{"compound": "NaCl-type calcium monoselenide", "method": "hybrid DFT (HSE06)", "calculated Eg [eV]": 2.96, "experiment": "band gap 3.85 eV (NaCl structure, 2 K, indirect, X-Gamma)"}